{"compound": "gas-phase protolysis ScCp2Cl + HBr → ScCp2Br + HCl", "method": "collision-limit rate theory on PBE0-D3(BJ)//ωB97X-D3(BJ)", "remark": "the same calculation in ωB97M-V missed its lab check on rates; no saddle was found, and the real rate may be far lower", "log10 of an upper bound on the rate constant in cm³ molecule⁻¹ s⁻¹ (100 °C, high-pressure limit)": -9.6, "log10 of an upper bound on the rate constant in cm³ molecule⁻¹ s⁻¹ (200 °C, high-pressure limit)": -9.6, "log10 of an upper bound on the rate constant in cm³ molecule⁻¹ s⁻¹ (300 °C, high-pressure limit)": -9.7, "log10 of an upper bound on the rate constant in cm³ molecule⁻¹ s⁻¹ (400 °C, high-pressure limit)": -9.7}
{"compound": "transfer of one hydrogen atom from Si3H8* to the surface, leaving SiH3SiHSiH3*, on Cl-modified NiSi(111) (Ni/Si-terminated, 6.9 preadsorbed Cl/nm²)", "system": "periodic surface cell of 1.16 square nanometres", "method": "harmonic transition-state theory on r2SCAN+rVV10//rev-vdW-DF2", "remark": "the same calculation in rev-vdW-DF2 missed its lab check on clean surfaces' barriers; no saddle was found on the path", "log10 of the reaction probability per collision from the gas (300 °C, if the layer doesn't block it)": -8.5}
{"compound": "amorphous In-Ga oxide (In:Ga = 1:2)", "system": "O atom (bonded to 1 In and 2 Ga; 2.71 Å from the defect) at interstitial H (charge -1; as H on metal; nearest metals Ga at 1.7 Å, Ga at 1.9 Å, In at 3.3 Å, Ga at 3.4 Å and Ga at 3.4 Å)", "method": "DFT-r2SCAN", "remark": "such values missed their lab check; a learned potential made the glass; usually not the lowest form at this charge", "quadrupole coupling C_Q of ¹⁷O [MHz]": 4.72, "field-gradient asymmetry η": 0.54}
{"compound": "amorphous In-Zn oxide (In:Zn = 1:2)", "system": "O atom (bonded to 2 In and 1 Zn; 2.74 Å from the defect) at interstitial H (charge +1; as a hydroxyl; nearest metals In at 2.5 Å, In at 2.5 Å, In at 2.6 Å, In at 2.7 Å and In at 3.5 Å)", "method": "DFT-r2SCAN", "remark": "such values missed their lab check; a learned potential made the glass; includes a lasting rearrangement of the glass; the sign means little, as η is near 1", "quadrupole coupling C_Q of ¹⁷O [MHz]": -3.79, "field-gradient asymmetry η": 0.96}